formula  case  method  remark  ZPE contribution to the enthalpy of reaction [kJ mol⁻¹]
gas-phase reaction Mo(CO)5 + HOSiH2OSiH2OH → MoH(OSiH2OSiH2OH)(CO)5  second reactant: a molecular model of a pair of neighbouring silanols; surface modeled: silica  ωB97X-D3(BJ)  the path may end in a higher isomer of the product  -5.7